Computed values

amorphous oxide of In and Ga in the atomic ratio 1:2, O vacancy with one H 2.4 Å away (charge 0; as H on metal; the missing O was bonded to 2 In and 1 Ga; the metals nearest to the vacant site are Ga at 1.7 Å, In at 2.0 Å, In at 2.6 Å, In at 3.1 Å and Ga at 3.5 Å)
functional: HSE
remark: not checked against measurements; a learned potential made the glass
energy with respect to the mean of the two adjacent charge states (positive means this state is never stable): 1.09 eV

amorphous oxide of Ga and Zn in the atomic ratio 2:1, O vacancy holding one H (charge 0; as H on metal; the missing O was bonded to 2 Ga and 1 Zn; nearest metals Ga at 1.8 Å, Ga at 2.0 Å, Zn at 2.4 Å, Ga at 3.6 Å and Ga at 3.6 Å)
functional: HSE
remark: not checked against measurements; a learned potential made the glass; it may ionize in a larger cell
energy with respect to the mean of the two adjacent charge states (positive means this state is never stable): 0.75 eV

amorphous In-Ga-Zn oxide (In:Ga:Zn = 5:1:3), O vacancy (charge +1; the missing O was bonded to 3 In and 1 Zn; nearest metals Zn at 1.9 Å, In at 2.1 Å, In at 2.2 Å, In at 2.8 Å and Zn at 3.0 Å)
functional: HSE
remark: not checked against measurements; a learned potential made the glass; it may ionize in a larger cell
energy with respect to the mean of the two adjacent charge states (positive means this state is never stable): 0.85 eV

amorphous In-Ga-Zn oxide (In:Ga:Zn = 2:1:2), interstitial H (charge 0; as H on metal; nearest metals Zn at 1.7 Å, Ga at 3.0 Å, Zn at 3.4 Å, In at 3.4 Å and In at 3.5 Å)
functional: HSE
remark: not checked against measurements; a learned potential made the glass; the structure isn't a minimum in HSE06
energy relative to the mean of the two neighbouring charge states, positive if this form is never stable, counting only the hydride at -1: 2.01 eV